DFT results

formula & symmetry & system & functional & cleavage energy [meV/Å^2] & direction-averaged surface stress (tensile positive) [N/m] \\
\hline
KC6HO4Cl2·2H2O & P2_1/c & (100) facet, terminated by half a plane of H over O & r2SCAN+rVV10 & 26.6 & 0.2 \\